transition-state theory on r2SCAN+rVV10 predicts that the reaction O-H* + Ta(NMe2)5 → O-Ta(NMe2)4* + HNMe2 (Ta(NMe2)5 = pentakis(dimethylamido)tantalum) at a full inhibitor layer of (dimethylamino)trimethylsilane (bound by SiMe3(NMe2) + H* → SiC3H9* + C2H7N; 2.8 per nm²), less one molecule per cell, on amorphous SiO₂ with 4.1 OH per 100 Å² of surface (10 Pa gas pressure, 1.45 nm² cell) (remark: not checked against measurements; one patch of a glass that a learned potential made; the slab has a lower form; with estimated vibrations) has a lg(r_net / s⁻¹) per site, competing pathways excluded, T = 150 °C of -5.1, a lg(r_net / s⁻¹) per site, competing pathways excluded, T = 250 °C of -5.0 and a lg(r_net / s⁻¹) per site, competing pathways excluded, T = 350 °C of -4.9.

transition-state theory on rev-vdW-DF2//r2SCAN+rVV10 gives the reaction N-H* + MoOF4 → N-MoOF3* + HF at a full inhibitor layer of acetic acid (bound by AcOH + NH2* → C2H3O2* + NH3; 4.3 per nm²), less one molecule per cell, on amorphous Si₃N₄ with 4.3×10¹⁴ cm⁻² NH₂ and 4.3×10¹⁴ cm⁻² NH (10 Pa gas pressure, 1.16 nm² cell) (remark: not checked against measurements; its edge-sharing tetrahedra may be unusually reactive; one patch of a glass that a learned potential made; the slab has a lower form; with estimated vibrations) a lg(r_net / s⁻¹) per site, competing pathways excluded, T = 250 °C of -0.7, a lg(r_net / s⁻¹) per site, competing pathways excluded, T = 400 °C of -0.5 and a lg(r_net / s⁻¹) per site, competing pathways excluded, T = 550 °C of -0.4.

transition-state theory on optB88-vdW//r2SCAN+rVV10 predicts that the reaction O-[C4H12NSi]* + Hf(NMe2)4 → O-Hf(NMe2)3* + [C4H12NSi]NMe2 (Hf(NMe2)4 = tetrakis(dimethylamido)hafnium) at a full inhibitor layer of bis(dimethylamino)dimethylsilane (bound by SiMe2(NMe2)2 + H* → SiC4H12N* + C2H7N; 1.7 per nm²), less one molecule per cell, on amorphous HfO2 with 6.7 OH per nm² (1.19 nm² cell, gas at 10 Pa) (remark: not checked against measurements; from a constrained structure, not a true saddle; one patch of a glass that a learned potential made; other bonds change too; the separated products may be too high; with estimated vibrations) has a lg(r_net / s⁻¹) per site, competing pathways excluded, T = 150 °C of -9.2, a lg(r_net / s⁻¹) per site, competing pathways excluded, T = 250 °C of -6.2 and a lg(r_net / s⁻¹) per site, competing pathways excluded, T = 350 °C of -6.0.

transition-state theory on optB88-vdW//r2SCAN+rVV10 predicts that the reaction Ru(EtCp)2 → C14H17Ru* + H* (by C-H scission; Ru(EtCp)2 = bis(ethylcyclopentadienyl)ruthenium) at a full inhibitor layer of trichloro(propyl)silane (bound by Si(nPr)Cl3 → SiC3H7Cl* + 2 Cl*; 1.3 per nm²), less one molecule per cell, on clean (0001) facet of Ru (10 Pa gas pressure, 1.57 nm² cell) (remark: not checked against measurements; assumes that the H is carried off; with estimated vibrations) has a lg(r_net / s⁻¹) per site, competing pathways excluded, T = 150 °C of 4.2, a lg(r_net / s⁻¹) per site, competing pathways excluded, T = 250 °C of 4.1 and a lg(r_net / s⁻¹) per site, competing pathways excluded, T = 350 °C of 4.1.

transition-state theory on HSE06-D3(BJ)//r2SCAN+rVV10 gives the reaction HfCl4 → HfCl3* + Cl* on amorphous Al2O3 with 7.2 OH per nm² (1.11 nm² cell, gas at 10 Pa) (remark: r2SCAN+rVV10 missed its lab check on sticking probabilities; includes a surface proton's move; one patch of a glass that a learned potential made; other bonds change too; the product can fall back, so it assumes a further step that takes 1 s; the product is barely a minimum; the slab has a lower form) a lg(r_net / s⁻¹) per site, competing pathways excluded, T = 150 °C of -1.9, a lg(r_net / s⁻¹) per site, competing pathways excluded, T = 250 °C of -1.5, a lg(r_net / s⁻¹) per site, competing pathways excluded, T = 350 °C of -1.3 and a lg(r_net / s⁻¹) per site, competing pathways excluded, T = 450 °C of -1.1.

transition-state theory on optB88-vdW//r2SCAN+rVV10 gives the reaction Hf(NMe2)4 → C8H23HfN4* + H* (by C-H scission; Hf(NMe2)4 = tetrakis(dimethylamido)hafnium) at a full inhibitor layer of isopropanol (bound by iPrOH → C3H7O* + ½ H2; 4.0 per nm²), less one molecule per cell, on clean (110) facet of W (10 Pa gas pressure, 1.48 nm² cell) (remark: not checked against measurements; assumes that the H is carried off; from a constrained structure, not a true saddle; with estimated vibrations) a lg(r_net / s⁻¹) per site, competing pathways excluded, T = 150 °C of -7.6, a lg(r_net / s⁻¹) per site, competing pathways excluded, T = 250 °C of -7.5 and a lg(r_net / s⁻¹) per site, competing pathways excluded, T = 350 °C of -7.3.